DFT results

compound, system, theory, remark, result
clean Ru(0001), "reaction C2F3O2* + H2O → CF3COOH + OH* at a full inhibitor layer of CF3COOH (bound by CF3COOH → C2O2F3* + ½ H2; 6.3 per nm²), supercell area 1.57 nm², p_gas = 10 Pa", transition-state theory on optB88-vdW//r2SCAN+rVV10, r2SCAN+rVV10 missed its lab check on layers' densities and losses, Arrhenius activation energy of the reaction from the adsorbed state (250 °C) 1.11 eV; log10 of the rate constant of the reaction from the adsorbed state in s⁻¹ (250 °C) 2.3; log10 of the reverse rate constant in s⁻¹ (250 °C) 11.5; log10 of the reaction probability per collision (250 °C) -5.5
clean Cu(111), "reaction Ru(tmm)(CO)3 → Ru(tmm)(CO)2* + CO* (Ru(tmm)(CO)3 = tricarbonyl(trimethylenemethane)ruthenium) at a full inhibitor layer of 1,3-diisopropylimidazol-2-ylidene (bound by IiPr → IiPr*; 1.3 per nm²), less one molecule per cell,, supercell area 1.48 nm², p_gas = 10 Pa", transition-state theory on optB88-vdW//r2SCAN+rVV10, not checked against measurements; with estimated vibrations, "Arrhenius activation energy of the reaction from the adsorbed state (250 °C) 0.29 eV; log10 of the rate constant of the reaction from the adsorbed state in s⁻¹ (250 °C) 10.3; log10 of the reverse rate constant in s⁻¹ (250 °C) 2.5; log10 of the forward rate per site in s⁻¹, ignoring the reverse reaction (250 °C) 1.8"